Simulation summary

r²SCAN+rVV10 predicts that tricarbonyl(1,3-cyclohexadiene)ruthenium adsorbed on bare Ru(0001) (coverage 0.99 per nm², intact) (remark: at best metastable, as a reacted form is lower in r2SCAN+rVV10) has an adsorbate net charge from Bader analysis of -1.49 e and a Φ(with adsorbate) − Φ(without adsorbate) of -0.97 eV.